First-principles data

Task: estimate the HSEsol result for TaNi3 in P21/m.
Answer: spin moment of Ni 0.00 μB